DFT results

[ωB97X-D3(BJ)] gaseous TaF5(PH3)⁺, doublet, in loosely held pieces, cation of: pentafluoro(phosphine)tantalum: Hirshfeld charge on the Ta atom = 1.10 e, least positive Hirshfeld charge on one F atom = -0.20 e, most positive Hirshfeld charge on one F atom = -0.17 e, Hirshfeld spin population on the Ta atom = 0.01, lowest Hirshfeld spin population on one F atom = 0.00, highest Hirshfeld spin population on one F atom = 0.09
[HSE06-D3(BJ)//r2SCAN+rVV10] amorphous TiO2 with 4.1×10¹⁴ OH/cm², reaction Hf(NMe2)4 → Hf(NMe2)3* + NMe2* (Hf(NMe2)4 = tetrakis(dimethylamido)hafnium), A = 1.46 nm² per cell (remark: not checked against measurements; one patch of a glass that a learned potential made): reaction energy (from the separated reactants to the adsorbed products) = -1.67 eV
[transition-state theory on optB88-vdW//r2SCAN+rVV10] amorphous SiO2 with 4.1 OH per nm², reaction O-[C6H15Si]* + MoCl5 → O-MoCl4* + [C6H15Si]Cl at a full inhibitor layer of butyl(dimethylamino)dimethylsilane (bound by SiMe2(nBu)(NMe2) + H* → SiC6H15* + C2H7N; 2.1 per nm²), less one molecule per cell,, 1.45 nm² cell, gas at 10 Pa (remark: not checked against measurements; one patch of a glass that a learned potential made; the slab has a lower form; with estimated vibrations): log10 of the rate constant of the reaction from the adsorbed state in s⁻¹ (400 °C) = -3.3
[RPBE] cubic Al3 Li1 (Pm-3m, No. 221), vacant Al site (remark: the same calculation in r2SCAN missed its lab check on diffusion in compounds; its lowest form is Li vacancy plus Li on Al's site): migration barrier = 0.67 eV, activation energy of diffusion, formation plus migration (stoichiometric crystal at 300 °C) = 1.49 eV, saddle-point energy relative to the unreconstructed defect = 0.62 eV
[DD-r2SCAN] 4H-SiC, Mg-on-Si substitution, most stable configuration of each charge state (remark: not checked against measurements): lowest principal value of the elastic dipole (positive if it expands the crystal) (charge 0) = 9.0 eV, middle principal value of the elastic dipole (positive if it expands the crystal) (charge 0) = 9.0 eV, highest principal value of the elastic dipole (positive if it expands the crystal) (charge 0) = 14.9 eV
[DFT-LDA] Ni-doped m-ZrO2 (P21/c), 6.25 cat% Ni, with 3.12% compensating O vacancies, fully relaxed Zr30Ni2O62 supercell, one special quasi-random structure (remark: the gap is narrow, which makes responses unsure): mean static permittivity (at fixed strain) = 18.9, lowest principal static permittivity (at fixed strain) = 15.9, middle principal static permittivity (at fixed strain) = 19.6, highest principal static permittivity (at fixed strain) = 21.1
[LAK on r2SCAN geometries] amorphous InGaZnO4, O atom (bonded to 2 In and 1 Ga; 3.46 Å from the defect) at an O vacancy (charge +2; the missing O was bonded to 2 In and 1 Ga; nearest metals Ga at 2.1 Å, In at 2.5 Å, In at 2.5 Å, Ga at 2.6 Å and Ga at 3.3 Å) (remark: such values missed their lab check; a learned potential made the glass): quadrupole coupling C_Q of ¹⁷O = 5.17 MHz
[r2SCAN+rVV10] monoclinic (P21/c) Hf0.5Zr0.5O2 with Fe on 12.5% of the cation sites and compensating vacancies on 3.12% of the O sites, stress-free, one quasi-random Hf14Zr14Fe4O62 cell: effective coordination number of Fe = 5.1, mean bond length of Fe = 1.995 Å, effective coordination number of Hf = 6.6, mean bond length of Hf = 2.120 Å, effective coordination number of Zr = 6.5, mean bond length of Zr = 2.126 Å
[optB88-vdW//rev-vdW-DF2] reaction 1/2 [IrCl3]2(g) + 3 HCOOH(g) → Ir(s) + 3 CO2(g) + 3/2 H2(g) + 3 HCl(g) (remark: this method missed its lab check, putting depositions too far uphill): electronic reaction energy = -1.79 eV, reaction free energy with each gas at 1 bar (200 °C) = -4.62 eV, reaction free energy with each gas at 1 bar (300 °C) = -5.09 eV, reaction free energy with each gas at 1 bar (400 °C) = -5.57 eV
[optB88-vdW//rev-vdW-DF2] decomposition of chemisorbed or physisorbed CH3CH(CH2)CH3 to surface-bound CH3C(CH2)CH3 and H on Al/Ni-terminated NiAl(110) (remark: the same calculation in rev-vdW-DF2 missed its lab check): activation barrier from the adsorbed reactant = 0.66 eV
[ωB97X-D3(BJ)] the reactant complex of the gas-phase addition MoOCl4 + H2O → Mo(OH)2Cl4, singlet: entropy at 298 K and 1 bar relative to the separated reactants = -127.3 J/(mol K), total Hirshfeld charge on the first reactant's atoms = -0.14 e
[r2SCAN-D4//ωB97X-D3(BJ)] gaseous SnMeCl, name: chloro(methyl)tin (remark: not checked against measurements): vertical ionization energy = 8.63 eV, adiabatic ionization energy = 8.38 eV, vertical electron affinity = 1.11 eV, adiabatic electron affinity = 1.28 eV, anion vertical detachment energy = 1.35 eV
[B2GP-PLYP-D3(BJ)//ωB97X-D3(BJ)] gas-phase negative ion formation via e⁻ + MoCl3Br2 → MoCl2Br2⁻ + Cl (remark: not checked against measurements): thermochemical threshold energy at 0 K = -0.63 eV
[r2SCAN meta-GGA] non-crystalline In-Ga oxide of metal composition In:Ga = 2:1, O atom (neighbours Ga at 1.89 Å (which has 4 O), In at 2.07 Å (4 O), In at 2.13 Å (5 O); 2.08 Å from the defect) at an O vacancy holding one H (charge +1; as H on metal; the missing O was bonded to 3 In and 1 Ga; nearest metals In at 2.1 Å, Ga at 2.1 Å, In at 2.4 Å, In at 2.6 Å and In at 3.3 Å) (remark: such values missed their lab check; a learned potential made the glass): quadrupole coupling C_Q of ¹⁷O = 5.15 MHz, field-gradient asymmetry η = 0.80
[r2SCAN meta-GGA] baddeleyite-type HfO2, Al-on-Hf substitution next to a N-on-O substitution, charge +2, at a 3-fold site of O, C1 symmetry, atom: the defect's N, with 2 O, 1 Al and 1 Hf as neighbours: on-site force constant (stiffest axis, with all other atoms held) = 33.8 eV/Å², on-site force constant (middle axis, with all other atoms held) = 19.3 eV/Å², on-site force constant (softest axis, with all other atoms held) = 14.8 eV/Å²
[r2SCAN+rVV10] polar orthorhombic (Pca21) ZrO2 with Al on 3.12% of the cation sites and Ta on 3.12% of the cation sites, stress-free, one quasi-random Zr30AlTaO64 cell: effective coordination number of Al = 5.6, mean bond length of Al = 1.968 Å, effective coordination number of Zr = 6.7, mean bond length of Zr = 2.142 Å, effective coordination number of Ta = 6.5, mean bond length of Ta = 2.041 Å
[HSE06 hybrid DFT] Si, substitutional Re dopant, charge 0, spin 1/2, about D2d symmetry, nucleus: Si with 4 Si at 2.35 to 2.36 Å, 4.52 Å from the atom with the most spin, mean of 4 alike (remark: a mean over unlike nuclei or directions): net spin on the atom (in its Voronoi cell) = 0.001 electrons
[scalar-relativistic r2SCAN] isolated neutral Mg–Au atom pair, spin-polarized (unrestricted), lowest state found: expectation value of S² (2 Å apart) = 0.76, expectation value of S² (2.2 Å apart) = 0.76
[r2SCAN+rVV10] Ta adatom on Mo(110): distance to the nearest Mo atom (at the easiest hop's saddle) = 2.42 Å, height above the clean surface's outermost atom (at the easiest hop's saddle) = 1.91 Å, Bader charge (at the easiest hop's saddle) = 0.26 e, magnitude of its Hirshfeld spin moment (at the easiest hop's saddle) = 0.00 μB
[HSE06 on r2SCAN geometries] Ge-doped 4H-SiC (P6₃mc, 3.0×10²¹ cm⁻³, 6.25% of C sites substituted), dopants: neutral and periodic, site: hexagonal, neighbors: 4 Si, lattice: undoped r2SCAN, site symmetry: 3m, SOC: off (remark: not checked against measurements; another form is close in energy, and other methods may prefer it): number of free carriers per dopant in the host's bands = 0.00, theoretical gap between the doped cell's filled and empty bands (at the sampled k-points) = 1.085 eV
[RPBE//rev-vdW-DF2] the reaction Al(N(CH3)2)* → Al* + N(CH3)2* on Al-terminated Al3Ta(110) (remark: this method puts whole depositions too far uphill): reaction energy (each species adsorbed separately) = -0.41 eV
[ωB97X-D3(BJ)] SiH2Cl2 + AlI3 → SiHCl2I + AlHI2 TS (ligand exchange, gas phase), singlet PES: Al-H distance (forming bond) = 1.61 Å, Al-H Mayer bond order (forming bond) = 0.65
[HSE06 hybrid DFT] hexagonal P7 Ru12 Sc2 (P-6, No. 174), r2SCAN lattice parameters and atomic positions: ballistic conductance per area (across the (0001) plane) = 0.376 ×10¹⁵ S/m², ballistic conductance per area (across the (10-10) plane) = 0.159 ×10¹⁵ S/m², ballistic conductance per area (across the (11-20) plane) = 0.158 ×10¹⁵ S/m², ballistic conductance per area (across the (10-11) plane) = 0.347 ×10¹⁵ S/m²
[ωB97M-V//ωB97X-D3(BJ)] gas-phase dissociative electron attachment e⁻ + AsH2(SMe) → AsH2⁻ + SMe (remark: not checked against measurements): thermochemical threshold energy at 0 K = 1.24 eV
[r2SCAN+rVV10] bare W(110), reaction [C2H3O2]* + Mo(C6H6)2 → [C2H3O2]Mo(C6H6)* + C6H6 at a full inhibitor layer of acetic acid (bound by AcOH → C2H3O2* + ½ H2; 7.4 per nm²), less one molecule per cell,, 1.48 nm² cell (remark: not checked against measurements; a structure isn't fully relaxed): reaction energy (from the separated reactants to the separated products) = 2.15 eV
[HSE06 hybrid DFT] Ga1 N1, vacant Ga site next to an interstitial H atom, most stable configuration of each charge state (remark: the spin is unsure; not checked against measurements): lowest principal value of the elastic dipole (positive if it expands the crystal) (charge 0) = 3.6 eV, middle principal value of the elastic dipole (positive if it expands the crystal) (charge 0) = 3.8 eV, highest principal value of the elastic dipole (positive if it expands the crystal) (charge 0) = 4.5 eV
[transition-state theory on rev-vdW-DF2//r2SCAN+rVV10] pristine Ru(0001), reaction Ta(NMe2)5 → C10H29N5Ta* + H* (by C-H scission; Ta(NMe2)5 = pentakis(dimethylamido)tantalum) at a full inhibitor layer of butanethiol (bound by BuSH → C4H9S* + ½ H2; 5.7 per nm²), 1.57 nm² surface unit cell, gas-phase pressure of 10 Pa (remark: not checked against measurements; a surface atom is drawn up, over an unknown barrier; from a constrained structure, not a true saddle; the final products' energy is unknown; with estimated vibrations): log10 of the net rate per site in s⁻¹, ignoring competing reactions (150 °C) = -76.6, log10 of the net rate per site in s⁻¹, ignoring competing reactions (250 °C) = -63.2, log10 of the net rate per site in s⁻¹, ignoring competing reactions (350 °C) = -54.0
[HSE06 on r2SCAN geometries] amorphous In-Zn oxide (In:Zn = 1:1), O atom (bonded to 2 In and 2 Zn at 1.96 to 2.37 Å), defect-free, quenched sample 2 (remark: such values missed their lab check; a learned potential made the glass): quadrupole coupling C_Q of ¹⁷O = 2.68 MHz
[rev-vdW-DF2] adsorbed Mo(NH)(CO) on β-phase Mo2N(001) with a mixed Mo–N termination (remark: this method missed its lab check): formation energy (against Mo(s), CH4(g), H2O(g), NH3(g) and H2(g)) = 1.39 eV
[r2SCAN+rVV10] vacancy-compensated Ba-doped Pca2₁ ZrO2, Ba on 3.12% of cation sites and vacancies on 1.56% of O sites, (001) layer under equibiaxial strain of +2%, one Zr31BaO63 special quasi-random cell, domain-wall-free polarization reversal through the tetragonal phase (remark: not checked against measurements; the tetragonal structure is no minimum here, so the path may pass by others): switching barrier = 38.7 meV per formula unit, energy of the reversed state relative to the start, with the dopants left in place = 36.3 meV per formula unit, spontaneous polarization (half the charge switched along c) = 39.0 μC/cm²
[r2SCAN meta-GGA] (001) silicon with a Si4O5N2 overlayer, Si dangling bond (backed by three Si, a centre of the Pb family) with added H near the interface, in the silicon, 0.9 Å away from interface 1 (remark: one site in one model; a lower structure may be missing; the same calculation in HSE06 missed its lab check): passivation reaction energy (negative if exothermic) exchanging atoms with H2 molecules (Fermi level at mid-gap of Si) = -0.87 eV
[scalar-relativistic r2SCAN] isolated neutral Mo–Ba atom pair, pair potential normalized to the Coulomb repulsion of the bare nuclei, lowest electronic state obtained (remark: not checked against measurements): screening function (1.4 Å apart) = 0.00205, screening function (1.5 Å apart) = 0.00141, screening function (1.6 Å apart) = 0.000946, screening function (1.8 Å apart) = 0.000381, screening function (2 Å apart) = 0.000122, screening function (2.2 Å apart) = 2.88e-05